First-principles data

| Compound | Symmetry | System | Theory | Result |
|---|---|---|---|---|
| Aurivillius-phase Ta2Bi2SrO9 | Cmc2_1, orthorhombic | Si-on-Bi substitution (Si_{Bi}) | DFT-HSE06 | distance between Si and its nearest neighbor O in the +1 charge state 1.62 Å; off-center displacement of Si (charge state +1) 1.84 Å |
| cubic Sc2O3 | Ia-3 | interstitial Si | DFT-r2SCAN | distance between Si and its nearest neighbor O in the +1 charge state 1.71 Å |
| normal spinel Al2MgO4 | - | Si interstitial defect (Si_{i}) | DD-RSH-CAM | distance between Si and its nearest neighbor O in the +2 charge state 1.66 Å; distance between Si and its nearest neighbor O in the 0 charge state 1.63 Å; distance between Si and its nearest neighbor O in the -1 charge state 1.68 Å; distance between Si and its nearest neighbor O in the -2 charge state 1.73 Å |